Simulation summary

According to r²SCAN+U, Cs<sub>2</sub>LiVF<sub>6</sub> (C2/m, no. 12) has a mean Bader charge (Cs) of 0.93 e, a mean Bader charge (Li) of 0.91 e, a mean Bader charge (V) of 2.07 e and a mean Bader charge (F) of -0.81 e.

At the r2SCAN meta-GGA level, BaMg<sub>2</sub>V<sub>2</sub>O<sub>8</sub> (I4<sub>1</sub>/acd, no. 142) shows a mean Bader charge (Ba) of 1.64 e, a mean Bader charge (Mg) of 1.77 e, a mean Bader charge (V) of 2.26 e and a mean Bader charge (O) of -1.21 e.

According to r2SCAN meta-GGA, Mg<sub>16</sub>AuAl<sub>12</sub> (Cm, no. 8) has a mean Bader charge (Mg) of 1.40 e, a mean Bader charge (Au) of -3.07 e and a mean Bader charge (Al) of -1.62 e.

According to r²SCAN+rVV10, Na<sub>2</sub>LiAsBr<sub>6</sub> (R3, no. 146) has a mean Bader charge (Na) of 0.87 e, a mean Bader charge (Li) of 0.91 e, a mean Bader charge (As) of 1.06 e and a mean Bader charge (Br) of -0.62 e.

According to r2SCAN meta-GGA, KNb<sub>4</sub>O<sub>6</sub> (P4/mmm, no. 123) has a mean Bader charge (K) of 0.86 e, a mean Bader charge (Nb) of 1.70 e and a mean Bader charge (O) of -1.28 e.

At the r2SCAN meta-GGA level, Sr<sub>3</sub>Ni<sub>2</sub>Ga<sub>9</sub> (Immm, no. 71) shows a mean Bader charge (Sr) of 1.32 e, a mean Bader charge (Ni) of -0.49 e and a mean Bader charge (Ga) of -0.33 e.

At the r2SCAN meta-GGA level, Sr<sub>4</sub>PtIn (C2/c, no. 15) shows a mean Bader charge (Sr) of 1.17 e, a mean Bader charge (Pt) of -2.04 e and a mean Bader charge (In) of -2.62 e.

At the r2SCAN meta-GGA level, Cu<sub>9</sub>Au<sub>2</sub>Zn (P4/mmm, no. 123) shows a mean Bader charge (Cu) of 0.10 e, a mean Bader charge (Au) of -0.59 e and a mean Bader charge (Zn) of 0.24 e.

At the r²SCAN+U level, Pu(HF<sub>2</sub>)F<sub>2</sub> (Cmcm, no. 63) shows a mean Bader charge (Pu) of 2.38 e, a mean Bader charge (H) of 0.75 e and a mean Bader charge (F) of -0.78 e.

According to r²SCAN+rVV10, RuHBrCl6 (C2) has a mean Bader charge (Ru) of 1.39 e, a mean Bader charge (H) of 0.42 e, a mean Bader charge (Br) of 0.20 e and a mean Bader charge (Cl) of -0.34 e.

At the r2SCAN meta-GGA level, Ce(BH<sub>4</sub>)<sub>3</sub> (Fm-3c, no. 226) shows a mean Bader charge (Ce) of 2.07 e, a mean Bader charge (B) of 1.80 e and a mean Bader charge (H) of -0.62 e.

At the r2SCAN meta-GGA level, Pd<sub>2</sub>Zn (P-3m1, no. 164) shows a mean Bader charge (Pd) of -0.26 e and a mean Bader charge (Zn) of 0.53 e.

At the r2SCAN meta-GGA level, WFe<sub>4</sub>Pt<sub>5</sub> (P4/mmm, no. 123) shows a mean Bader charge (W) of 0.93 e, a mean Bader charge (Fe) of 0.76 e and a mean Bader charge (Pt) of -0.79 e.

At the r2SCAN meta-GGA level, Pr<sub>2</sub>TiO<sub>5</sub> (Pnma, no. 62) shows a mean Bader charge (Pr) of 2.24 e, a mean Bader charge (Ti) of 2.27 e and a mean Bader charge (O) of -1.35 e.

According to r2SCAN meta-GGA, CsCa(N3)3·H2O (P-1) has a mean Bader charge (Cs) of 0.90 e, a mean Bader charge (Ca) of 1.65 e, a mean Bader charge (O) of -1.26 e, a mean Bader charge (N) of -0.28 e and a mean Bader charge (H) of 0.62 e.

At the r2SCAN meta-GGA level, Sc<sub>3</sub>Ru<sub>3</sub>Ga<sub>2</sub>B (P-62m, no. 189) shows a mean Bader charge (Sc) of 1.54 e, a mean Bader charge (Ru) of -0.83 e, a mean Bader charge (Ga) of -0.79 e and a mean Bader charge (B) of -0.52 e.

According to r2SCAN meta-GGA, Ba<sub>5</sub>TaN<sub>5</sub> (Pbcm, no. 57) has a mean Bader charge (Ba) of 1.33 e, a mean Bader charge (Ta) of 2.28 e and a mean Bader charge (N) of -1.78 e.

According to r²SCAN+rVV10, monoclinic zinc(II) chloride has a mean Bader charge (Zn) of 1.18 e and a mean Bader charge (Cl) of -0.59 e.

According to r²SCAN+rVV10, Ba<sub>3</sub>Nb<sub>2</sub>O<sub>7</sub> (Cmmm, no. 65) has a mean Bader charge (Ba) of 1.53 e, a mean Bader charge (Nb) of 2.46 e and a mean Bader charge (O) of -1.36 e.

At the r2SCAN meta-GGA level, Ca<sub>6</sub>Pt<sub>5</sub>Au (Immm, no. 71) shows a mean Bader charge (Ca) of 1.37 e, a mean Bader charge (Pt) of -1.44 e and a mean Bader charge (Au) of -1.07 e.

At the r²SCAN+rVV10 level, LiN<sub>3</sub>O<sub>4</sub>·2H<sub>2</sub>O (C2/c, no. 15) shows a mean Bader charge (Li) of 0.92 e, a mean Bader charge (N) of 0.40 e, a mean Bader charge (H) of 0.62 e and a mean Bader charge (O) of -0.77 e.

At the r2SCAN meta-GGA level, Fr<sub>4</sub>AmO<sub>5</sub> (C2, no. 5) shows a mean Bader charge (Fr) of 0.84 e, a mean Bader charge (Am) of 2.38 e and a mean Bader charge (O) of -1.15 e.

According to r²SCAN+rVV10, potassium calcium trichloride (Pm-3m, no. 221) has a mean Bader charge (K) of 0.92 e, a mean Bader charge (Ca) of 1.58 e and a mean Bader charge (Cl) of -0.83 e.

According to r2SCAN meta-GGA, YbPt<sub>2</sub>Si (Pnma, no. 62) has a mean Bader charge (Yb) of 1.56 e, a mean Bader charge (Pt) of -1.14 e and a mean Bader charge (Si) of 0.72 e.